Task: estimate the r2SCAN+rVV10 result for AgH (F-43m).
Answer: formation energy 0.20 eV/atom

Q: What does r2SCAN meta-GGA give for YAgTe2 (Pnma)?
A: The formation energy is -1.09 eV/atom.

Q: What does r2SCAN+rVV10 give for Y2H3S (P4/nmm)?
A: The formation energy is -1.28 eV/atom.

Task: estimate the r2SCAN meta-GGA result for RbCu5S3 (P1) (no spin).
Answer: formation energy -0.40 eV/atom

Q: What does r2SCAN meta-GGA give for GaCaC3 (P6/mmm)?
A: The formation energy is -0.29 eV/atom.

Task: estimate the r2SCAN meta-GGA result for CdSb2O4 (C2/m).
Answer: formation energy -1.38 eV/atom

Measurements on CsHS (Pm-3m) find a formation enthalpy of -263 kJ/mol (298 K).
Q: What does r2SCAN+rVV10 give for CsHS (I4/m)?
A: The formation energy is -0.97 eV/atom.

Q: What does r2SCAN meta-GGA give for Ca4P6N12Te (I-43m)?
A: The formation energy is -1.12 eV/atom.

Q: What does r2SCAN meta-GGA give for Al5CuLa3 (P-62m)?
A: The formation energy is -0.44 eV/atom.

Task: estimate the DFT (PBE) result for Zr3Lu (Pm-3m).
Answer: formation energy 0.08 eV/atom

Q: What does r2SCAN+rVV10 give for LiCuO2 (C2/m)?
A: The formation energy is -1.29 eV/atom.

Task: estimate the r2SCAN meta-GGA result for Lu3Ir (Pnma).
Answer: formation energy -0.66 eV/atom